First-principles data

## HCOOH* dissociation to HCOO* + H* on CO/Rh(111) with 6.0 CO species/nm², periodic surface cell of 1.01 square nanometres
r2SCAN+rVV10//rev-vdW-DF2 results
remark: the same calculation in rev-vdW-DF2 missed its lab check on clean surfaces' barriers; the slab's lower magnetic state isn't used
activation barrier from the adsorbed reactant: 0.58 eV
reverse activation barrier from the separately adsorbed products: 1.10 eV

## Ni_2 cluster on monolayer MoSe2, lowest total energy among the structures sampled, no cluster-surface reaction
rev-vdW-DF2 results
remark: the same calculation in r2SCAN+rVV10 missed its lab check; rests on an intact structure that is metastable against reacting with the surface
binding energy per atom against isolated adatoms (positive if bound): -0.06 eV
energy to detach one atom as an isolated adatom: -0.12 eV
energy per atom relative to the bulk metal: 1.93 eV

## substitutional Re at the Mo site in a freestanding 2H-MoS2 monolayer under a compressive biaxial strain of 2%
dielectric-dependent range-separated hybrid r2SCAN results
most stable charge with Fermi level in mid gap: 1 e
highest stable charge: 1 e
lowest stable charge: -1 e

## Si(CH3)(OCH(CH2N(CH3)2)(CH3)) adsorbed on Cu(111)
optB88-vdW//rev-vdW-DF2 results
remark: the same calculation in rev-vdW-DF2 missed its lab check
formation energy (against CH4(g), SiH4(g), H2O(g), NH3(g) and H2(g)): 2.81 eV

## Si-N cleavage reaction in silicon nitride wet etching by aqueous HF2⁻ (model cluster Si(NH2)F2-N(SiH3)2), associative pathway, 3 additional explicit waters, etchant concentration 1 mol/L
r2SCAN-D4/SMD//B3LYP-D4 results
remark: this method missed its lab check; probably overstates the barrier, as another protonated group would leave first; ωB97M-V's Si-N barriers are far below those from measured etch rates
Gibbs energy barrier at 25 °C (largest rise from the reactants or any minimum reached first, even off the path): 68.4 kJ/mol
log10 of the Eyring rate per bond in s⁻¹ (25 °C, 1 mol/L of etchant): 0.8

## HfCp2Cl2 adsorbed on bare Ru(0001), not dissociated, surface concentration 0.99E14 cm-2
vdW-DF2 results
remark: the same calculation in r2SCAN+rVV10 missed its lab check; at best metastable, as a reacted form is lower in r2SCAN+rVV10
adsorption energy (negative if bound): -0.64 eV

## intermediate of the gas-phase ligand exchange Nb(N(CH3)2)5 + AlH3 → NbH(N(CH3)2)4 + AlH2(N(CH3)2), in the singlet state, with the new bonds and those yet to be cleaved
r2SCAN-D4//ωB97X-D3(BJ) results
remark: not checked against measurements
enthalpy at 298 K relative to the separated reactants: -153.9 kJ/mol

## OH-terminated α-cristobalite SiO2(101), 4.9 single SiOH/nm², reaction O-H* + B(OEt)3 → O-B(OEt)2* + EtOH (first ligand exchange), 1.63 nm² simulation cell
transition-state theory on rev-vdW-DF2//r2SCAN+rVV10 results
remark: r2SCAN+rVV10 missed its lab check on barriers; a higher saddle may lie on the way
log10 of the rate constant of crossing the barrier in s⁻¹ (from the adsorbed state, 100 °C): 0.7
log10 of the rate constant of crossing the barrier in s⁻¹ (from the adsorbed state, 200 °C): 2.9
log10 of the rate constant of crossing the barrier in s⁻¹ (from the adsorbed state, 300 °C): 4.4
log10 of the rate constant of crossing the barrier in s⁻¹ (from the adsorbed state, 400 °C): 5.4

## monoclinic HfO2, Pd_{Hf} defect, total spin moment of 0 μB in the 0 charge state and 1 μB in the -1 charge state
HISS + one-dimensional multiphonon theory with HSE06 coupling results
remark: the host also self-traps holes; other routes probably dominate; depends on where the coupling is taken; such values missed their lab check badly, and real capture can be far faster
direct multiphonon capture cross-section at 300 K (hole capture at charge -1): 1.2e-20 cm²

## InGaZnO4 quenched into the amorphous state at 270 K ps⁻¹, In atom (with a share of the trapped electrons; neighbours O at 2.17, 2.24, 2.26, 2.26 and 2.49 Å; nearest metal In at 2.95 Å; 4.81 Å from the defect) at an O vacancy holding one H (charge -1; as H on metal; the missing O was bonded to 2 In and 1 Ga; nearest metals Ga at 1.6 Å, In at 2.1 Å, In at 2.7 Å, Ga at 3.5 Å and Ga at 3.6 Å)
HSE06 on r2SCAN geometries results
remark: such values missed their lab check, which had only other elements; a learned potential made the glass; it may ionize in a larger cell; metals trap two of the electrons, and in HSE06 such forms are almost never as stable as charge +1
quadrupole coupling C_Q of ¹¹⁵In: 106 MHz
field-gradient asymmetry η: 0.42

## Ca-alloyed SrTiO3 perovskite with 6 Ca on the Sr sublattice per 8 formula units, single SQS, zero stress, space group P42mc, pseudocubic axes a ≤ b ≤ c
LDA results
remark: the same calculation in PBEsol on the r2SCAN+rVV10 structure missed its lab check
optical permittivity along a: 6.14
optical permittivity along b: 6.14
optical permittivity along c: 5.83

## clean (100) surface of TiN, reaction [CH3O]* + Ru(dmbd)(CO)3 → [CH3O]Ru(dmbd)(CO)2* + CO (Ru(dmbd)(CO)3 = tricarbonyl(2,3-dimethylbutadiene)ruthenium) at a full inhibitor layer of trimethoxy(propyl)silane (bound by Si(nPr)(OMe)3 → SiC5H13O2* + CH3O*; 1.7 per nm²), less one molecule per cell,, 1.78 nm² periodic slab model
optB88-vdW//r2SCAN+rVV10 results
remark: not checked against measurements; from a constrained structure, not a true saddle; its electronic state is in doubt; the constraint may raise the top
transition-state energy (relative to the separated reactants): 0.87 eV
activation barrier (from the adsorbed state): 2.45 eV